r²SCAN run on monoclinic Sn2Si3C2Ge3 [Cm] finished: average DOS within approximately ±0.4 eV of the Fermi level = 0.128 states/eV per atom
GFN1-xTB (tight binding) run on cubic Ge [Ia-3] finished: average DOS within approximately ±0.4 eV of the Fermi level = 0.204 states/eV per atom
GGA-PBE run on Ti2MnFe [P4/mmm], under +1.5% of biaxial strain in the (001) plane finished: average DOS within approximately ±0.4 eV of the Fermi level = 0.740 states/eV per atom, spin polarization near the Fermi level = -36.50 %, largest on-site spin moment = 0.768 μB
GGA-PBEsol run on orthorhombic CsScBr2Cl [Cmmm], neutral Sc monovacancy, biaxially strained by +2.25% in the (110) plane, cell of 30 atoms finished: average DOS within approximately ±0.4 eV of the Fermi level = 0.401 states/eV per atom
LDA run on trigonal Ti2HfCN2 [P-3m1], neutral Hf monovacancy, 24-site supercell finished: average DOS within approximately ±0.4 eV of the Fermi level = 0.215 states/eV per atom
MS2 run on hexagonal close-packed Al, (10-10)-oriented surface, 9.8 Å slab finished: average DOS within approximately ±0.4 eV of the Fermi level = 0.453 states/eV per atom
WC run on LaTe3, P substituting for Te (5-fold site) in a sheet, 1 in 24 finished: average DOS within approximately ±0.4 eV of the Fermi level = 0.329 states/eV per atom
LDA run on RuCo2NiSi8 [P4/mmm], Al substituting for Co, 1 in 4 finished: average DOS within approximately ±0.4 eV of the Fermi level = 0.280 states/eV per atom